orthorhombic AlFe3O6 [Ima2]
functional: DFT (r2SCAN)
magnetization M: 0.0 μB/atom

monoclinic Br4CsNbO [C2]
functional: r²SCAN+rVV10
magnetization M: 0.0 μB/atom

monoclinic Cs4In2Li2Pb7 [C2]
functional: DFT (r2SCAN)
magnetization M: 0.0 μB/atom

tetragonal Br2Co3Mn4S6 [P-4m2]
functional: r²SCAN+rVV10
magnetization M: 0.0 μB/atom

fergusonite lutetium niobate [C2/c]
functional: hybrid DFT (HSE06)
magnetization M: 0.0 μB/atom

orthorhombic H2NiO4Sn [Fdd2]
functional: r²SCAN+U
magnetization M: 0.0 μB/atom

tetragonal thallium gallium sulfide [I4/mcm]
functional: r²SCAN+rVV10
magnetization M: 0.0 μB/atom

orthorhombic Ir7V2 [Cmmm]
functional: DFT (PBE)
magnetization M: 0.0 μB/atom

trigonal C2Ti2Y [P-3m1]
functional: DFT (r2SCAN)
magnetization M: 0.0 μB/atom

tetragonal potassium tetrafluoroiodate [I4/mcm]
functional: DFT (r2SCAN)
magnetization M: 0.0 μB/atom

KMnO4 [P-4]
functional: DFT (PBE)
magnetization M: 0.0 μB/atom

orthorhombic AlCoSc [Cmcm]
functional: DFT (PBE)
magnetization M: 0.0 μB/atom

orthorhombic As3Ni2Pd4 [Amm2]
functional: DFT (r2SCAN)
magnetization M: 0.0 μB/atom

Cs2TlTaS4 [Cmc21]
functional: DFT (r2SCAN)
magnetization M: 0.0 μB/atom

tetragonal ordered Sr2Hg0.5Cd0.5Pb [P4/mmm]
functional: DFT (r2SCAN)
magnetization M: 0.0 μB/atom

RbLiCl2 [I4/mcm]
functional: r²SCAN+rVV10
magnetization M: 0.0 μB/atom